DFT results

Q: What does ωB97M-V//ωB97X-D3(BJ) give for the reactant complex (RC) of the oxidative addition IrH(PF3)3(g) + CH3CH2I(g) → IrH(C2H5)I(PF3)3(g) (multiplicity = 1) (remark: not checked against measurements)?
A: The enthalpy at 298 K relative to the separated reactants is -79.9 kJ/mol.

Q: What does rev-vdW-DF2 give for the elementary step cyclo[CCHCHCH(O)CHCH]* → cyclo[CCCHCH(O)CHCH]* + H* on the Ir(100) surface?
A: The C-H distance in the transition state (breaking bond) is 1.55 Å, the magnitude of the transition state's imaginary frequency (rigid slab) is 843 cm-1, the net Bader charge on the adsorbate in the transition state is -0.75 e and the zero-point correction to the forward barrier is -0.15 eV.

Task: estimate the RPBE//rev-vdW-DF2 result for atomic O adsorbed on Ru(10-15) precovered with 1.2 dmpd per nm² (1.69 nm² cell, dmpd: 2,4-dimethylpentadienyl) (remark: the same calculation in rev-vdW-DF2 missed its lab check on clean surfaces).
Answer: formation energy (against H2O(g) and H2(g)) -0.50 eV

Q: What does r2SCAN meta-GGA give for a Lu–Ta defect pair (Lu_Hf–Ta_Hf) in monoclinic HfO2 (charge 0, atom: Ta with 7 O at 1.91 to 2.21 Å, part of the defect)?
A: The Bader charge of Ta (ground state) is 2.94 e.

Q: What does r²SCAN with HSE06 band edges give for Ce on Si's site in diamond cubic Si [Fd-3m] (remark: not converged with the cell's size; a charge may not be stable; such peaks were too low in GaN; not checked against measurements)?
A: The emission peak if radiative (hole capture at charge 0) is 0.48 eV.

Q: What does RPBE ΔSCF on r²SCAN+rVV10 geometries give for an In atom (in C2H6In; bonded to 2 C, and to 2 O of the surface) of the adsorbed product of the step O-H* + InMe3 → O-InMe2* + CH4 on TiN(111) covered by 2/3 ML O + 1/3 ML OH, both on the N sites that continue the bulk lattice (adsorbed at a surface density of 1.08 × 10¹⁴ per cm²) (remark: its lab check passed, but had no case like this; an idealized termination; its calibration, in a metal, may not carry over; the product may have lower forms)?
A: The core-level In 3d5/2 binding energy (from the Fermi level, calibrated to one measured line) is 445.10 eV.

Task: estimate the DFT-LDA result for monoclinic (P21/c) HfO2 with Sn on 6.25% of the cation sites (clamped to the polar phase's (111) plane at -2% biaxial strain, in its own lowest orientation, one quasi-random Hf30Sn2O64 cell) (remark: not checked against measurements; the monoclinic phase is strongly distorted).
Answer: energy relative to the polar Pca21 film 11.6 meV per formula unit

Q: What does LAK on r²SCAN geometries give for MgZnO2:In (space group Pmc2₁) with In substituting 12.5% of Mg, [In_Mg] = 2.6×10²¹ cm⁻³ (ordered alloy supercell, periodic charge-neutral doping, pristine r2SCAN lattice constants, SOC not included) (remark: the same calculation in HSE06 missed its lab check)?
A: The optical effective mass of the electrons is 0.664 m_e and the unscreened plasma energy is 2.35 eV.

Task: estimate the r²SCAN+rVV10 result for one Ni adatom on strained Au(111) (εxx = εyy = +1.5%) (remark: not checked against measurements).
Answer: hopping diffusion barrier in the easiest direction 0.097 eV and barrier for exchange with a surface atom 0.565 eV

Task: estimate the TASK on r²SCAN geometries result for R3m InGaZnO4 with W substituted for 4% of the Ga atoms (4.9×10²⁰ cm⁻³) (separate Ga and Zn layers, neutral dopants (periodic supercell), pristine r2SCAN lattice, site symmetry 3m, spin-orbit coupling excluded) (remark: not checked against measurements; another form is close in energy, and other methods may prefer it).
Answer: calculated mean energy of the majority-spin W d level in the gap (above the valence band edge) 2.30 eV, calculated bottom of the majority-spin W d level in the gap (above the valence band edge) 2.30 eV, calculated top of the majority-spin W d level in the gap (above the valence band edge) 2.31 eV, filling of the majority-spin W d level in the gap 100 % and share on W of the majority-spin W d level in the gap 71 %

Q: What does r²SCAN-D4//ωB97X-D3(BJ) give for the gas-phase dissociative ionization e⁻ + W(NtBu)(NMe2)2 → W(NtBu)(NMe2) + NMe2⁺ (rearranged) + 2 e⁻ (remark: not checked against measurements; a ground state's spin is unsure)?
A: The thermochemical threshold energy at 0 K is 9.83 eV.

Task: estimate the LC-ωPBE-D3(BJ)/SMD//B3LYP-D4 with no outer waters result for the binding of the C5H8NO2⁻ anion to [Cu(H2O)6]²⁺ yielding [Cu(C5H8NO2)(H2O)4]⁺ + 2 H2O in water (ligand, in any protonation state: L-prolinate) (remark: the same calculation in ωB97M-V/SMD missed its lab check; the method's mean absolute error on like measurements is 10.4 log units).
Answer: log10 of the binding constant at 25 °C 21.5